At the CCSD(T)//PBE0-D3(BJ) level, the gas-phase reaction Sc(OiPr)3 → ScH(OiPr)2 + Me2CO (remark: not checked against measurements) shows a reaction enthalpy change, ΔH_rxn (298 K) of 237.6 kJ/mol.
At the r²SCAN level, V_OH defect (one H inside an O vacancy) in a-In-Ga-Zn-O with In:Ga:Zn = 1:3:2 (site average, EF at the conduction-band edge, referenced to ½O2 and ½H2) (remark: a learned potential made the glass; not checked against measurements; some of its traps are shallow in r2SCAN, and may ionise in a larger cell) shows an energy of formation for charge state -1 of 4.82 eV.
At the ωB97M-V//ωB97X-D3(BJ) level, the gas-phase EI fragmentation Zn(OH) + e⁻ → [OH]⁺ + Zn + 2e⁻ (remark: not checked against measurements) shows a thermochemical onset at 0 K of 14.72 eV.
At the PBE0-D3(BJ)/SMD//B3LYP-D4 with no outer waters and a literature proton hydration energy level, the aqueous deprotonation reaction [Cu(H2O)4]⁺ → [Cu(OH)(H2O)] + H⁺ + 2 H2O (remark: the same calculation in ωB97M-V/SMD missed its lab check; the method's mean absolute error on like measurements is 4.1 log units) shows a negative base-10 logarithm of the acid dissociation constant at 25 °C of 7.3.
At the r²SCAN+rVV10//rev-vdW-DF2 level, the reaction Ti(CH3)2Cp2(g) + 3 Al(CH3)3(g) + 13/2 H2(g) → Al3Ti(s) + 2 CpH(g) + 11 CH4(g) (remark: this method missed its lab check, putting depositions too far uphill) shows an electronic reaction energy ΔEr of -7.52 eV, a free energy change of the reaction at 200 °C, 1 bar of each gas of -7.37 eV, a free energy change of the reaction at 300 °C, 1 bar of each gas of -7.55 eV and a free energy change of the reaction at 400 °C, 1 bar of each gas of -7.67 eV.
At the rev-vdW-DF2 level, an adlayer of atomic Si on Si-terminated PtSi(011) (axes b < a < c) (1.58 nm² of surface per periodic cell) (remark: lies above a mixture of thinner and denser layers in rev-vdW-DF2) shows a work function of the adsorbate-covered surface at 2.5 per nm² of 4.95 eV, a mean Bader charge per adsorbate at 2.5 per nm² of 0.25 e, a work function of the adsorbate-covered surface at 5.1 per nm² of 4.71 eV and a mean Bader charge per adsorbate at 5.1 per nm² of 0.27 e.
According to r²SCAN+rVV10//rev-vdW-DF2, Ti(HF)NF* → TiNF* + HF* on N/Ti-terminated TiN(100) (remark: the same calculation in rev-vdW-DF2 missed its lab check; freeing the products takes more than this barrier; a reactant or product has no intact minimum) has an ETS − EIS, with the adsorbed reactant as initial state of 0.37 eV.
At the RPBE on rescaled rev-vdW-DF2 geometries level, one Pt-for-Al substitution 2.8 Å deep in RuAl(100) with Al termination (remark: the same calculation in rev-vdW-DF2 missed its lab check on pure metals) shows an energy to replace one aluminum atom with platinum using the elemental solids as reservoirs of 1.59 eV and an energy of segregation from the corresponding site 5.8 Å deep to this site (negative if favorable) of -0.19 eV.
At the PBEsol on HSE06 geometries level, Cr_In in bixbyite In2O3 (Ia-3) (charge 0, spin 3/2, on the In site with 6 O at a mean 2.18 Å, about S6 symmetry, nucleus: In with 6 O at 2.13 to 2.23 Å, 3.31 Å from the atom with the most spin, mean of 6 alike) (remark: the isotropic part lacks core polarization) shows a Fermi contact hyperfine parameter a of ¹¹⁵In of 93.0 MHz and a ¹¹⁵In dipolar hyperfine coupling T (A∥ = A_iso + 2T) of 1.16 MHz.
According to PBE0-D3(BJ)/SMD//B3LYP-D4 with no outer waters, the aqueous equilibrium [Zn(NH2OH)(H2O)5]²⁺ + NH2OH ⇌ [Zn(NH2OH)2(H2O)4]²⁺ + H2O (ligand, in any protonation state: hydroxylamine) (remark: the same calculation in ωB97M-V/SMD missed its lab check; the method's mean absolute error on like measurements is 8.8 log units; a structure keeps a stray imaginary mode) has a log₁₀ K_bind (25 °C) of 2.9.
At the r²SCAN+rVV10 on r²SCAN geometries level, Tl_i in amorphous Si3N4 (EF at midgap) (remark: not checked against measurements; a learned potential made the glass; the guest binds to a flaw of the glass in some cells) shows an equilibrium charge state of 1 e.
At the B3LYP-D4/C-PCM with 12 explicit outer waters level, aqueous-phase [Ni(C3H5O3)(H2O)4]+ (octahedral, triplet, ligand bound by 1 alcohol OH and 1 carboxyl O, protonated at coordinated alcohol O; ligand, in any protonation state: L-lactate) shows a Ni–O(ligand carboxyl) bond distance (mean) of 2.022 angstrom, a mean bond length from Ni to the ligand's alcohol OH of 2.076 Å, an average Ni–OH₂ bond length of 2.108 angstrom, a number of solute–outer water hydrogen bonds with the solute as donor of 9 and a number of hydrogen bonds accepted from outer-sphere water molecules of 6.
According to rev-vdW-DF2, an ordered monolayer of the sulfonic acid C6H6O3S (R-SO3H → RSO3* + H*, R = phenyl, H* on a surface anion) on bare α-Al2O3(0001) (3.41 molecules per nm², 2 per cell) (remark: this kind of calculation missed its lab check; such tilts were far too large) has a mean polar angle of the tail axes w.r.t. the surface normal of 47 °.
According to r²SCAN-D4/SMD//B3LYP-D4 with no outer waters, the aqueous conversion of [Mn(C3H4N2)(H2O)5]²⁺ (octahedral, sextet, ligand bound by 1 ring N, protonated at ring N) to [Mn(C3H4N2)(H2O)6]²⁺ (pentagonal bipyramidal, sextet, ligand bound by 1 ring N, protonated at ring N) (balanced by liquid water; ligand, in any protonation state: pyrazole) (remark: not checked against measurements) has a Gibbs energy change under standard-state conditions at 25 °C of 22.3 kJ/mol.
According to optB88-vdW//rev-vdW-DF2, the reaction N2* → 2 N* on Ru(10-11) (remark: not checked against measurements) has a reaction energy with each species adsorbed separately of -1.35 eV.
According to r²SCAN+rVV10//rev-vdW-DF2, the dissociation of adsorbed AlH into adsorbed Al and adsorbed H on Al/Ni-terminated NiAl(110) (remark: this method puts whole depositions too far uphill) has a reaction energy with each species adsorbed separately of 0.34 eV.
At the transition-state theory on rev-vdW-DF2//r²SCAN+rVV10 level, the reaction MoO2Br* + H2 → MoHO2* + HBr on amorphous SiO2 with 4.1 OH per nm², carrying the product of O-H* + MoO2Br2 → O-MoO2Br* + HBr (1.45 nm² cell, gas at 10 Pa) (remark: not checked against measurements; no saddle was found; one patch of a glass that a learned potential made; the reference surface relaxed to a lower form; the slab has a lower form) shows a log10 of the net turnover frequency in s⁻¹ at 150 °C, neglecting competing reactions of -11.0, a log10 of the net turnover frequency in s⁻¹ at 250 °C, neglecting competing reactions of -8.0, a log10 of the net turnover frequency in s⁻¹ at 350 °C, neglecting competing reactions of -6.1 and a log10 of the net turnover frequency in s⁻¹ at 450 °C, neglecting competing reactions of -4.7.
According to r²SCAN+rVV10, a polar o-phase (Pca21) ZrO2 (110) film with 8 layers of metal ions and vacuum on both sides (polar axis ∥ c, 1 O removed and 1 NH put in instead at each surface of a 37 Å² cell) (remark: the same calculation in HSE06 missed its lab check; sensitive to the arrangement of H; the k-mesh can miss a band edge) has an ionization energy from the bulk VBM averaged over both surfaces of 6.02 eV.
At the PBE0-D3(BJ)//ωB97X-D3(BJ) level, the Rh(CO)⁻ + NH3⁺ ion-pair channel of gas-phase Rh(CO)(NH3) under electron impact (remark: not checked against measurements) shows a thermochemical onset at 0 K of 10.18 eV.
At the transition-state theory on r²SCAN+rVV10 level, the reaction HfCp(OMe)3 → Hf(OMe)3* + C5H5* (HfCp(OMe)3 = (cyclopentadienyl)trimethoxohafnium) on bare tungsten(110) (10 Pa gas pressure, 1.13 nm² cell) (remark: this method missed its lab check on sticking probabilities; the product can fall back, so it assumes a further step that takes 1 s; with estimated vibrations) shows a log10 of the net turnover frequency in s⁻¹ at 150 °C, neglecting competing reactions of -3.3, a log10 of the net turnover frequency in s⁻¹ at 250 °C, neglecting competing reactions of -0.1, a log10 of the net turnover frequency in s⁻¹ at 350 °C, neglecting competing reactions of 1.9 and a log10 of the net turnover frequency in s⁻¹ at 450 °C, neglecting competing reactions of 2.6.
According to transition-state theory on optB88-vdW//r²SCAN+rVV10, H2 adsorbed on a full inhibitor layer of bis(dimethylamino)dimethylsilane (bound by SiMe2(NMe2)2 + H* → SiC4H12N* + C2H7N; 1.7 per nm²) on non-crystalline HfO2 with 6.7 surface OH groups per square nanometer (10 Pa gas pressure, 1.19 nm² cell) (remark: r2SCAN+rVV10 missed its lab check on layers' densities and losses; one patch of a glass that a learned potential made) has a lg θeq for molecular adsorption at 250 °C, with no reactions considered of -6.7.
According to r²SCAN, wurtzite-type GaN with strontium substituted on 8.33% and titanium on 8.33% of the cation sites (zero external stress, random alloy modelled by one Ga40Sr4Ti4N48 SQS, no domain walls) (remark: not checked against measurements) has an e33 piezoelectric coefficient of 0.78 C/m², an e31 piezoelectric coefficient of -0.30 C/m², an e15 piezoelectric coefficient of -0.29 C/m² and an e31,f of -0.56 C/m².
According to r²SCAN+rVV10, the etch step (*Ge)(*GeH)(*Si)Si(OH) + H2O(g) → (*Ge)(*Si)Si(OH)2 + *GeH2 (H2O breaking the Si-Ge dimer bond) on Si0.5Ge0.5(100) with Si–OH and Ge–H on every dimer, alternating between the two sides of the row (Si site with initial bond lengths Si–O 1.66 Å, Si–Si 2.36 Å, Si–Ge 2.40 and 2.46 Å, cleavage of the 2.46 Å bond, 1.22 nm² surface cell) (remark: this method missed its lab check on barriers; one random arrangement of the alloy) has a forward barrier from the adsorbed state of 1.36 eV, a ΔE‡ measured from the separated reactants of 0.68 eV and a backward activation energy Ea,b of 1.73 eV.
At the HSE06 + transition-state theory with r²SCAN prefactors level, an O vacancy that has trapped two H in amorphous In–Ga oxide of composition In:Ga = 1:5 (averaged across sites) (remark: a learned potential made the glass; not checked against measurements) shows a log10 of the lowest-barrier hop rate per second, two H on metals → H2, charge 0, 100 °C of -5.9, a log10 of the lowest-barrier hop rate per second, two H on metals → H2, charge 0, 250 °C of -0.4 and a log10 of the lowest-barrier hop rate per second, two H on metals → H2, charge 0, 400 °C of 2.7.